Simulation summary

With DFT-r2SCAN, we obtain for orthorhombic Ca-Zn compound CaZn2 (Imma) a solar absorptance of a flat surface of 32 %, a localized surface plasmon resonance quality factor −ε1/ε2 at 555 nm of 0.77, a 555 nm reflectivity of 68 %, a luminous transmittance in daylight (10 nm film) of 26 %, a ΔR between polarizations at 555 nm of 10 points and a second-highest principal plasma energy divided by the highest of 0.93.
Calculations on monoclinic Sc3HfSe5 (scandium hafnium selenide) (Cm) with r2SCAN+rVV10 yield a solar absorptance of a flat surface of 54 %, a localized surface plasmon resonance quality factor −ε1/ε2 at 633 nm of 0.00, a 633 nm reflectivity of 14 %, a luminous transmittance in daylight (200 nm film) of 4 % and a ΔR between polarizations at 633 nm of 5 points.
Calculations on SrCaPt (Pnma) with DFT-r2SCAN yield a solar absorptance of a flat surface of 43 %, a localized surface plasmon resonance quality factor −ε1/ε2 at 633 nm of 0.74, a 633 nm reflectivity of 65 % and a luminous transmittance in daylight (10 nm film) of 45 %.
Calculations on tetragonal Li4Au2InGe (lithium gold indium germanide) (P-4m2) with DFT-r2SCAN yield a solar absorptance of a flat surface of 28 %, a localized surface plasmon resonance quality factor −ε1/ε2 at 633 nm of 2.44, a 633 nm reflectivity of 81 %, a luminous transmittance in daylight (10 nm film) of 62 %, a ΔR between polarizations at 633 nm of 4 points and a second-highest principal plasma energy divided by the highest of 1.
With DFT-r2SCAN, we obtain for trigonal Mg-Pd-Al compound MgPd2Al2 (P-3m1) a solar absorptance of a flat surface of 33 %, a localized surface plasmon resonance quality factor −ε1/ε2 at 633 nm of 0.75, a 633 nm reflectivity of 64 % and a luminous transmittance in daylight (10 nm film) of 47 %.
With r2SCAN+rVV10, we obtain for monoclinic Hg-In-Sn compound HgIn2Sn2 (P2_1/m) a solar absorptance of a flat surface of 16 %, a localized surface plasmon resonance quality factor −ε1/ε2 at 633 nm of 1.52, a 633 nm reflectivity of 84 %, a luminous transmittance in daylight (10 nm film) of 15 %, a ΔR between polarizations at 633 nm of 5 points and a mean imaginary relative permittivity ε″ due to interband transitions in the 800–2500 nm range of 90.1.
With DFT-r2SCAN, we obtain for rhombohedral Li-Mg-Hg-Cd compound Li2Mg2HgCd5 (R-3m) a solar absorptance of a flat surface of 17 %, a localized surface plasmon resonance quality factor −ε1/ε2 at 300 nm of 1.86, a 300 nm reflectivity of 73 %, a luminous transmittance in daylight (10 nm film) of 21 %, a ΔR between polarizations at 300 nm of 1 points and a second-highest principal plasma energy divided by the highest of 1.
Calculations on tetragonal Ca-Mg-Pb compound CaMgPb2 (P4/mmm) with DFT-r2SCAN yield a solar absorptance of a flat surface of 23 %, a localized surface plasmon resonance quality factor −ε1/ε2 at 633 nm of 1.46, a 633 nm reflectivity of 77 %, a luminous transmittance in daylight (10 nm film) of 38 % and a ΔR between polarizations at 633 nm of 19 points.
With DFT-r2SCAN, we obtain for LiZnAl (Imma) a solar absorptance of a flat surface of 29 %, a localized surface plasmon resonance quality factor −ε1/ε2 at 300 nm of 1.42, a 300 nm reflectivity of 69 %, a luminous transmittance in daylight (10 nm film) of 10 % and a ΔR between polarizations at 300 nm of 12 points.
Calculations on orthorhombic Zr3Se4 (zirconium selenide) (Cmmm) with DFT-r2SCAN yield a solar absorptance of a flat surface of 44 %, a localized surface plasmon resonance quality factor −ε1/ε2 at 633 nm of 0.92, a 633 nm reflectivity of 56 % and a visible light transmittance of a 10 nm thick film of 67 %.
Calculations on orthorhombic ThTe5 (thorium telluride) (Cmcm) with r2SCAN+rVV10 yield a solar absorptance of a flat surface of 39 %, a localized surface plasmon resonance quality factor −ε1/ε2 at 633 nm of 0.77 and a 633 nm reflectivity of 62 %.
Calculations on orthorhombic LuIrSi (lutetium iridium silicide) (Pnma) with r2SCAN+rVV10 yield a solar absorptance of a flat surface of 54 %, a localized surface plasmon resonance quality factor −ε1/ε2 at 633 nm of 0.00, a 633 nm reflectivity of 42 % and a ΔR between polarizations at 633 nm of 5 points.
Calculations on BaPt2Al2 (P4/nmm) with DFT-r2SCAN yield a solar absorptance of a flat surface of 34 %, a localized surface plasmon resonance quality factor −ε1/ε2 at 633 nm of 0.84, a 633 nm reflectivity of 67 %, a luminous transmittance in daylight (10 nm film) of 37 %, a ΔR between polarizations at 633 nm of 10 points and a mean imaginary relative permittivity ε″ due to interband transitions in the 800–2500 nm range of 37.1.
With DFT-r2SCAN, we obtain for rhombohedral ordered Ta0.5Nb0.5C (R-3m) a solar absorptance of a flat surface of 34 %, a localized surface plasmon resonance quality factor −ε1/ε2 at 633 nm of 0.67, a 633 nm reflectivity of 59 %, a luminous transmittance in daylight (10 nm film) of 45 %, a ΔR between polarizations at 633 nm of 3 points and a second-highest principal plasma energy divided by the highest of 1.
Calculations on CaPb (P4/mmm) with DFT-r2SCAN yield a solar absorptance of a flat surface of 33 %, a localized surface plasmon resonance quality factor −ε1/ε2 at 250 nm of 0.62, a 250 nm reflectivity of 51 % and a luminous transmittance in daylight (10 nm film) of 51 %.
With DFT-r2SCAN, we obtain for rhombohedral Nb2In7C (niobium indium carbide) (R-3m) a solar absorptance of a flat surface of 21 %, a localized surface plasmon resonance quality factor −ε1/ε2 at 633 nm of 1.22, a 633 nm reflectivity of 80 %, a luminous transmittance in daylight (10 nm film) of 17 %, a ΔR between polarizations at 633 nm of 4 points and a mean imaginary relative permittivity ε″ due to interband transitions in the 800–2500 nm range of 82.7.
Calculations on SrPd2Si2 (I4/mmm) with DFT-r2SCAN yield a solar absorptance of a flat surface of 36 %, a localized surface plasmon resonance quality factor −ε1/ε2 at 633 nm of 1.00, a 633 nm reflectivity of 67 %, a luminous transmittance in daylight (10 nm film) of 51 %, a ΔR between polarizations at 633 nm of 18 points and a second-highest principal plasma energy divided by the highest of 0.94.
With DFT-r2SCAN, we obtain for rhombohedral SbP (R3m) a solar absorptance of a flat surface of 39 %, a localized surface plasmon resonance quality factor −ε1/ε2 at 633 nm of 0.00, a 633 nm reflectivity of 61 %, a luminous transmittance in daylight (10 nm film) of 12 %, a ΔR between polarizations at 633 nm of 11 points and a mean imaginary relative permittivity ε″ due to interband transitions in the 800–2500 nm range of 42.4.
With r2SCAN+rVV10, we obtain for tetragonal BaOs2B2 (barium osmium boride) (I4/mmm) a solar absorptance of a flat surface of 61 %, a localized surface plasmon resonance quality factor −ε1/ε2 at 633 nm of 0.00, a 633 nm reflectivity of 34 %, a luminous transmittance in daylight (10 nm film) of 42 %, a ΔR between polarizations at 633 nm of 4 points and a second-highest principal plasma energy divided by the highest of 1.
Calculations on hexagonal Li-Sn compound Li3Sn (P6_3/mmc) with DFT-r2SCAN yield a solar absorptance of a flat surface of 52 %, a localized surface plasmon resonance quality factor −ε1/ε2 at 555 nm of 0.00, a 555 nm reflectivity of 25 %, a luminous transmittance in daylight (10 nm film) of 56 %, a ΔR between polarizations at 555 nm of 15 points and a second-highest principal plasma energy divided by the highest of 1.
With DFT-r2SCAN, we obtain for LuNiGa4 (Cmcm) a solar absorptance of a flat surface of 35 %, a localized surface plasmon resonance quality factor −ε1/ε2 at 633 nm of 0.10, a 633 nm reflectivity of 62 %, a luminous transmittance in daylight (10 nm film) of 15 %, a ΔR between polarizations at 633 nm of 3 points and a mean imaginary relative permittivity ε″ due to interband transitions in the 800–2500 nm range of 43.2.
Calculations on Pt2InS3 (P-3m1) with DFT-r2SCAN yield a solar absorptance of a flat surface of 53 % and a luminous transmittance in daylight (200 nm film) of 0.0 %.
With DFT-r2SCAN, we obtain for rutile-type IrO2 a solar absorptance of a flat surface of 61 %, a localized surface plasmon resonance quality factor −ε1/ε2 at 633 nm of 0.00, a 633 nm reflectivity of 21 % and a luminous transmittance in daylight (10 nm film) of 79 %.
Calculations on orthorhombic Au-Sn compound Au4Sn5 (Imm2) with r2SCAN+rVV10 yield a solar absorptance of a flat surface of 22 %, a localized surface plasmon resonance quality factor −ε1/ε2 at 633 nm of 1.02, a 633 nm reflectivity of 76 %, a luminous transmittance in daylight (10 nm film) of 19 %, a ΔR between polarizations at 633 nm of 10 points and a mean imaginary relative permittivity ε″ due to interband transitions in the 800–2500 nm range of 64.0.
Calculations on tetragonal CaPtN (calcium platinum nitride) (P4_2/mmc) with r2SCAN+rVV10 yield a solar absorptance of a flat surface of 45 %, a localized surface plasmon resonance quality factor −ε1/ε2 at 633 nm of 0.14, a 633 nm reflectivity of 53 % and a ΔR between polarizations at 633 nm of 37 points.
Calculations on tetragonal Ca-Cd-Pb compound CaCdPb2 (P4/mmm) with DFT-r2SCAN yield a solar absorptance of a flat surface of 21 %, a localized surface plasmon resonance quality factor −ε1/ε2 at 633 nm of 1.49, a 633 nm reflectivity of 79 %, a luminous transmittance in daylight (10 nm film) of 30 % and a ΔR between polarizations at 633 nm of 6 points.
Calculations on Li3Pt2Bi2 (Pmn21) with r2SCAN+rVV10 yield a solar absorptance of a flat surface of 37 % and a second-highest principal plasma energy divided by the highest of 0.93.
Calculations on rhombohedral Lu5SbTe4 (R-3m) with DFT-r2SCAN yield a solar absorptance of a flat surface of 49 %, a localized surface plasmon resonance quality factor −ε1/ε2 at 800 nm of 0.73, a 800 nm reflectivity of 53 %, a luminous transmittance in daylight (10 nm film) of 60 %, a ΔR between polarizations at 800 nm of 2 points and a second-highest principal plasma energy divided by the highest of 1.
Calculations on cubic PtAlGe (platinum aluminum germanide) (F-43m) with DFT-r2SCAN yield a solar absorptance of a flat surface of 37 %, a localized surface plasmon resonance quality factor −ε1/ε2 at 633 nm of 0.54, a 633 nm reflectivity of 53 % and a luminous transmittance in daylight (10 nm film) of 45 %.
With r2SCAN+rVV10, we obtain for trigonal Hf4NiP2Te2 (P-3m1) a solar absorptance of a flat surface of 50 %, a localized surface plasmon resonance quality factor −ε1/ε2 at 1064 nm of 0.00, a 1064 nm reflectivity of 55 %, a luminous transmittance in daylight (10 nm film) of 26 % and a ΔR between polarizations at 1064 nm of 9 points.
Calculations on orthorhombic Sr-Pt-Cd compound SrPtCd (Pnma) with DFT-r2SCAN yield a solar absorptance of a flat surface of 44 %, a localized surface plasmon resonance quality factor −ε1/ε2 at 633 nm of 0.18, a 633 nm reflectivity of 52 %, a luminous transmittance in daylight (10 nm film) of 34 %, a ΔR between polarizations at 633 nm of 6 points and a mean imaginary relative permittivity ε″ due to interband transitions in the 800–2500 nm range of 28.2.
With DFT-r2SCAN, we obtain for tetragonal Sr-Mg compound SrMg4 (I4/mmm) a solar absorptance of a flat surface of 23 %, a localized surface plasmon resonance quality factor −ε1/ε2 at 350 nm of 1.88, a 350 nm reflectivity of 72 %, a luminous transmittance in daylight (10 nm film) of 31 % and a ΔR between polarizations at 350 nm of 1 points.